Computed values

| Formula | System | Method | Remark | log10 uptake-rate ratio, Ru(0001) vs. Cl-terminated HfO2, at 150 °C | log10 uptake-rate ratio, Ru(0001) vs. Cl-terminated HfO2, at 250 °C | log10 uptake-rate ratio, Ru(0001) vs. Cl-terminated HfO2, at 350 °C |
|---|---|---|---|---|---|---|
| bare Ru(0001) versus chlorinated monoclinic HfO2(-111), with 2.3 terminal Cl and 6.9 bridging Cl per nm² | initial uptake of tricarbonyl(trimethylenemethane)ruthenium with no inhibitor, precursor at 10 Pa | transition-state theory on optB88-vdW//r2SCAN+rVV10 (no better than guessing on published processes) | r2SCAN+rVV10 missed its lab check on sticking probabilities; first steps on ideal surfaces, not a film's selectivity; this approach missed its lab check on selectivity; uptake on Ru(0001) may be too high | 17.6 | 14.8 | 12.9 |